Simulation summary

MgZnO2 (space group Pmc21), interstitial P, an ordered alloy
functional: DD-RSH-CAM
remark: this charge state isn't settled
d_NN(P–O) at q = +5: 1.52 Å
d_NN(P–O) at q = +3: 1.57 Å
d_NN(P–O) at q = +1: 1.57 Å
d_NN(P–O) at q = 0: 1.56 Å
d_NN(P–O) at q = -1: 1.68 Å

rutile GeO₂ (space group P4₂/mnm, No. 136), P incorporated on the O sublattice
functional: hybrid DFT (HSE06)
d_NN(P–O) at q = +7: 1.52 Å
phosphorus displacement from the lattice site in the +7 charge state: 1.67 Å

ZrSiO4 (space group I41/amd), interstitial P
functional: DD-RSH-CAM
remark: the guest may have taken a host atom's site
d_NN(P–O) at q = +5: 1.48 Å

MgAl2O4 spinel (space group Fd-3m), P on Al's site
functional: hybrid DFT (HSE06)
d_NN(P–O) at q = +2: 1.73 Å
phosphorus displacement from the lattice site in the +2 charge state: 0.00 Å
d_NN(P–O) at q = 0: 1.69 Å
phosphorus displacement from the lattice site in the 0 charge state: 0.19 Å